DFT results

crystal; space group; case; functional; remark; result
aqueous half-reaction [PtCl3(OH)3]²⁻ + 2 H⁺ + 2 e⁻ ⇌ [PtCl3(OH)]²⁻ + 2 H2O; -; -; PBE0-D3(BJ)/SMD//B3LYP-D4 with no outer waters; "the same calculation in ωB97M-V/SMD missed its lab check; the method's mean absolute error on like measurements is 0.38 V"; standard redox potential (vs. SHE) 1.12 V
gas-phase ion-pair formation e⁻ + AlMe(OH2) → Al(OH2)⁺ + CH3⁻ + e⁻; -; -; r2SCAN-D4//ωB97X-D3(BJ); not checked against measurements; thermochemical threshold E_th(0 K) 8.16 eV
amorphous Al2O3 (7.2 F nm⁻²); -; reaction Al* + 3 F* + 3 HCl(g) → Al vacancy + AlCl3(g) + 3 HF(g) at a top Al atom (originally bonded to 2 O and 2 F), 1.11 nm² cell; rev-vdW-DF2//r2SCAN+rVV10; "r2SCAN+rVV10 missed its lab check on which materials etch; one patch of a glass that a learned potential made; the surface is metastable, as it has a lower form"; energy of the overall reaction per atom removed 3.48 eV
isolated slab with 5 metal-atom layers built from bulk ferroelectric Pca21 ZrO2 in the (111) orientation; -; polar axis c, with 1 × (O²⁻ added on the positive face and O²⁻ taken off on the negative face) per 46 Å² cell; r2SCAN on r2SCAN+rVV10 geometries; not checked against measurements; "parent-crystal ΔE vs. bulk monoclinic (P21/c) 50.0 meV per cation; ΔE_vac (P+ surface minus P− surface) 0.19 eV"
m-HfO2; -; hafnium-site vanadium, net spin 0 μB at charge +1 and 1 μB at charge 0; DD-r2SCAN; "the host also self-traps holes; such values missed their lab check"; "vertical PL energy, valence band hole captured by the defect at q = 0 0.79 eV; vertical valence-band-to-defect transition energy, initial charge +1 3.11 eV"
gas-phase dissociative electron attachment e⁻ + SiEt3Cl → SiEt3 + Cl⁻; -; -; r2SCAN-D4//ωB97X-D3(BJ); not checked against measurements; thermochemical threshold E_th(0 K) 1.40 eV
adsorbed cyclic CH2CH2CH2CH2CH2 on the RhAl(110) surface exposing both Al and Rh; -; -; rev-vdW-DF2; -; "change in zero-point vibrational energy (ZPVE) upon adsorption -0.05 eV; net Bader charge of the adsorbate -0.02 e; adsorbate-induced work function change, one adsorbate per 1.01 nm² -0.62 eV; top harmonic vibrational frequency of the adsorbed species 2996 cm^-1"
an isolated pair of neutral Ge and Pt atoms; -; lowest electronic state found, classical scattering by the repulsive part of the potential, by centre-of-mass energy; scalar-relativistic MP2; not checked against measurements; "momentum transfer cross-section σ_mt at a collision energy of 100 eV 4.63 Å²; momentum transfer cross-section σ_mt at a collision energy of 300 eV 3.07 Å²"
β-Si3N4(0001) surface terminated with 6.0 NH2 and 6.0 NH per nm²; -; "band of the rock of NH2 bonded to Mo (one mode per cell) at the reacting site after the step N-MoCl4* + NH3 → N-MoCl3(NH2)* + HCl (earlier: MoCl5 binds at N-H and loses Cl as HCl; one surface proton had also moved), 1.5 nm² cell"; rev-vdW-DF2; "not checked against measurements; the product may have lower forms"; IR intensity per cell with the field normal to the surface 0.1 km/mol
the reaction Ta(CH3O)2(NH3)* → Ta(CH3O)2* + NH3* on N-terminated ε-TaN(10-11); -; -; rev-vdW-DF2; this method puts whole depositions too far uphill; reaction energy with each species adsorbed separately -0.63 eV
ligand-exchange equilibrium [Sn(OH)4(H2O)2] + NH2OH ⇌ [Sn(NH2OH)(OH)4(H2O)] + H2O in water; -; ligand, in any protonation state: hydroxylamine; r2SCAN-D4/SMD//B3LYP-D4 with no outer waters; not checked against measurements, and ωB97M-V/SMD's mean absolute error on binding constants is 8.1 log units; log K_eq at 25 °C 4.0
amorphous indium gallium zinc oxide with an atomic ratio of In:Ga:Zn = 3:1:1; -; O atom (neighbours Ga at 1.84 Å (which has 4 O), Zn at 2.04 Å (4 O), Zn at 2.07 Å (5 O), In at 2.15 Å (6 O)), defect-free, quenched sample 2, 1 eV broadening, energy scale calibrated to ZnO's measured peak; r2SCAN with half a core hole; "such values missed their lab check; a learned potential made the glass"; "oxygen K-edge XAS onset (0.25 Mb cross-section threshold) 532.76 eV; intensity-weighted mean energy of the O K-edge absorption (528–548 eV) 538.95 eV; oxygen K-edge absorption peak energy (1st of 2 peaks) 534.8 eV; absorption peak position E_peak at the O K edge (peak 2 of 2) 537.8 eV"
wurtzite ZnO alloyed with Be at 25% of the cation sites; -; (0001) film at +2% biaxial strain, one quasi-random Zn36Be12O48 cell, single domain; DFT (LDA); the same calculation in r2SCAN+rVV10 missed its lab check; effective d33 of a film clamped by its substrate, along the film normal 6.50 pm/V
OSG network (SiCOH) of composition Si32C16O48H32 whose bridging units are 25% CH2; -; one HCl molecule; transition-state theory on r2SCAN+rVV10; "not checked against measurements; the glass is a bond-switching model; uncertain by an order of magnitude or more; a real film may be far more permeable; in some cells the top is approximate, as no saddle converged, or what the saddle joins is unconfirmed, or the barrier is only a lower bound for its path, or a lower path may be missing"; "log10 P (P in mol m⁻¹ s⁻¹ Pa⁻¹, dilute gas, 200 °C, median of 5 cells) -22.2; log10 P (P in mol m⁻¹ s⁻¹ Pa⁻¹, dilute gas, 400 °C, median of 5 cells) -20.0"
a-InGaZnO4; -; "O atom (bonded to 1 In, 1 Ga and 1 Zn; 2.85 Å from the defect) at an O vacancy holding one H (charge +1; as H on metal; the missing O was bonded to 3 In and 1 Ga; nearest metals In at 2.1 Å, In at 2.2 Å, Ga at 2.3 Å, In at 2.3 Å and Ga at 3.3 Å)"; DFT (r2SCAN); "such values missed their lab check; a learned potential made the glass"; "¹⁷O quadrupolar coupling constant C_Q 5.78 MHz; quadrupole asymmetry parameter η 0.29"
amorphous indium gallium zinc oxide with an atomic ratio of In:Ga:Zn = 1:4:1; -; "O vacancy (charge +1; the missing O was bonded to 1 Ga and 2 Zn; nearest metals Ga at 1.8 Å, Zn at 2.0 Å, Zn at 2.3 Å, Ga at 3.2 Å and Ga at 3.5 Å)"; HSE06 on r2SCAN geometries; "not checked against measurements; a learned potential made the glass; this form is never the stable one in HSE06"; "rms EPR linewidth ΔB_rms (whole pattern, In, Ga and H hyperfine structure) 79.6 mT; standard deviation of the complete electron paramagnetic resonance line shape from hyperfine coupling to all indium, gallium and hydrogen nuclei but the single largest contributor 18.3 mT; PR_spin (fraction of cell, ≈170 atoms) 0.033"
Si_Al at the Σ5 (310)[001] STGB of CsCl-type RuAl; -; one solute atom per 0.84 nm²; DFT (r2SCAN); not checked against measurements; energy change on moving the solute from a substitutional site in bulk RuAl to the most stable segregation site -0.28 eV
ZrBe2; P6/mmm, no. 191; -; TASK; "not checked against measurements; the lattice has imaginary phonons at 295 K in one or more functionals"; "ballistic conductance per unit area across the (0001) plane 0.934 ×10¹⁵ S/m²; ballistic conductance per unit area across the (10-10) plane 0.644 ×10¹⁵ S/m²; ballistic conductance per unit area across the (11-20) plane 0.661 ×10¹⁵ S/m²; ballistic conductance per unit area across the (10-11) plane 0.832 ×10¹⁵ S/m²; orientation-averaged ballistic conductance per unit area 0.769 ×10¹⁵ S/m²"
ZrO2 (polar orthorhombic Pca2₁) doped with Be on 3.12% of the cation sublattice and charge-balanced by vacancies on 1.56% of O sites; -; (111) film at 0% biaxial strain, one quasi-random Zr31BeO63 cell, single domain, axis 1 the long one and 3 along the polarization as counted from fluorite; DFT-PBEsol; not checked against measurements; "piezoelectric coefficient e31 -1.18 C m⁻²; piezoelectric coefficient e32 -2.61 C m⁻²; piezoelectric coefficient e15 0.19 C m⁻²; piezoelectric coefficient e24 0.88 C m⁻²"
atomic Cl adsorbed on hydroxylated wurtzite ZnO(10-10), with 3.0 terminal OH, 3.0 bridging OH and 3.0 H2O per nm²; -; coverage 0.75 per nm²; r2SCAN+rVV10; not checked against measurements; "E_ads (negative for stable adsorption) -1.19 eV; adsorption energy relative to ½ Cl2 0.12 eV"
[MoO2(C6H5O3)(OH)(H2O)] in water; -; "distorted octahedral, singlet, ligand bound by 1 carbonyl O and 1 phenolic O; ligand, in any protonation state: maltolate"; ωB97M-V/SMD//B3LYP-D4 with no outer waters; -; "Wiberg bond order from Mo to the ligand's phenolic O 0.56; Wiberg bond order from Mo to the ligand's carbonyl O 0.28; Wiberg bond index (WBI) of the Mo–oxo bond 1.71; Mo–hydroxido Wiberg BO 0.78; WBI(Mo–OH₂) 0.15"
amorphous ternary oxide containing indium and zinc in a mole ratio of 1 to 2; -; "In atom (neighbours O at 2.08, 2.08, 2.15, 2.18 and 2.23 Å; nearest metal Zn at 3.10 Å; 4.15 Å from the defect) at an O vacancy (charge +1; the missing O was bonded to 2 In and 2 Zn; nearest metals In at 1.7 Å, Zn at 2.2 Å, Zn at 2.5 Å, In at 2.6 Å and Zn at 2.9 Å)"; LAK on r2SCAN geometries; "a learned potential made the glass; it may ionize in a larger cell; this form is never the stable one in HSE06"; "s-orbital spin population in the atom's PAW sphere 0.001 electrons; p component of the local spin magnetization in the PAW sphere 0.001 electrons; l = 2 spin population in the atom's PAW augmentation sphere 0.001 electrons"
otherwise H-passivated Ge(001)-2×1 surface; -; reaction NH3(g) → NH2* + H* (dissociative adsorption) at the two atoms of one dimer (bare Ge and bare Ge), 2.56 nm² cell; r2SCAN+rVV10; -; "ZPE(TS) − ZPE(adsorbed state) -0.20 eV; difference in zero-point energy between the transition state and the separated reactants -0.08 eV; ZPE shift of the initial-state adsorption energy (before reaction) 0.12 eV; ZPE contribution to the overall reaction energy, from the separated reactants to the product -0.04 eV"
dissociative ionization of gas-phase MoCl4 by electron impact to give MoCl3⁺ + Cl + 2e⁻; -; -; r2SCAN-D4//ωB97X-D3(BJ); not checked against measurements; thermochemical threshold E_th(0 K) 12.43 eV